Calculated properties

- Ni₃FeB₂ (space group #42): r2SCAN average imaginary part of the interband relative permittivity (800–2500 nm) 38
- Ni₂LaSb₂ (space group #12): r2SCAN average imaginary part of the interband relative permittivity (800–2500 nm) 25
- Pd₆NiTa₂ (space group #69): r2SCAN average imaginary part of the interband relative permittivity (800–2500 nm) 42
- lanthanum antimonide (LaSb) (space group #123): r²SCAN+rVV10 average imaginary part of the interband relative permittivity (800–2500 nm) 20
- SnZn₂Rh₄Hf (space group #123): r2SCAN average imaginary part of the interband relative permittivity (800–2500 nm) 30
- zirconium (Zr) (space group #194): r2SCAN average imaginary part of the interband relative permittivity (800–2500 nm) 50
- Pd₂LuSi (space group #62): r2SCAN average imaginary part of the interband relative permittivity (800–2500 nm) 31
- Ir3Ge2 (space group Cmcm): r2SCAN average imaginary part of the interband relative permittivity (800–2500 nm) 21
- Nb₂TiSi₆ (space group #21): r2SCAN average imaginary part of the interband relative permittivity (800–2500 nm) 20
- TiTa3Ru4 (space group Pmmm): r2SCAN average imaginary part of the interband relative permittivity (800–2500 nm) 35
- PtPdIr (space group #156): r2SCAN average imaginary part of the interband relative permittivity (800–2500 nm) 87
- Ga₃Pd₁₂W (space group #123): r2SCAN average imaginary part of the interband relative permittivity (800–2500 nm) 46